Simulation summary

| formula | space group | case | method | remark | result |
|---|---|---|---|---|---|
| O₃W | Pbcn, #60 | Oᵢ defect | r²SCAN with HSE06 band edges | further charges may be stable | ZPL energy for hole capture by the 0 charge state 1.67 eV; lattice relaxation energy for hole capture by the 0 charge state 1.16 eV; avg. phonon energy (h⁺ capture at q = 0) 35 meV; HR factor S, lower limit (h⁺ capture, charge state 0) 33.0; classical activation energy for non-radiative capture of a hole by the defect with charge 0 0.06 eV |
| (001) tetragonal Ge₃Nb₅ surface | - | terminated by NbGe₂ over 2 Nb | DFT-r2SCAN | - | workfunction 4.62 eV |
| GeS | P2₁/m, #11 | P_S defect | DFT-HSE06 | The perfect crystal gains by a distortion that a defect or a carrier set off in another calculation, so it is probably unstable at 0 K, and these numbers are for the undistorted form | acceptor ionization energy (0/-) 0.00 eV; (0/-) thermodynamic transition level below the conduction band edge 0.47 eV |
| (001) As₂CuTm surface | P4/nmm, #129 | terminated by a half layer of As over Tm | DFT-r2SCAN | - | direction-averaged surface stress (tensile positive) 0.0 N/m |